| Formula | System | Theory | Remark | Result |
|---|---|---|---|---|
| NiSi2(111)/α-quartz SiO2(0001) coincidence interface with Si and O terminations respectively, P on a Si site | one solute atom per 0.88 nm², matched at 7:4 surface cells, rotated by 19.1°, SiO2 strained by 2.4% and 2.4% | DFT-r2SCAN | not checked against measurements; an idealized interface, with no sites tried inside the SiO2; the partner has distorted | segregation energy at the most stable site, relative to a substitutional site in bulk NiSi2 (negative = favorable segregation) -1.07 eV |
| Co_Ni substitution at the CSL Σ5 (310)[001] symmetric tilt boundary in CaF2-structured NiSi2 | substituting for Ni 3.0 Å from the boundary plane, one solute atom per 0.92 nm² | DFT-r2SCAN | not checked against measurements | E_seg vs. substitutional solute in bulk NiSi2 (E_seg < 0: segregation favored) 0.24 eV |
| substitutional S on the Ni site at the coincidence-site-lattice interface between Si-terminated NiSi2(111) and N-terminated TiN(111) | substituting on the most open Ni site, one solute atom per 0.88 nm², matched at 7:12 surface cells, rotated by 10.9°, TiN strained by -2.8% and -2.8% | DFT-r2SCAN | not checked against measurements; an idealized interface, with no sites tried inside the TiN | E_seg vs. substitutional solute in bulk NiSi2 (E_seg < 0: segregation favored) -3.48 eV |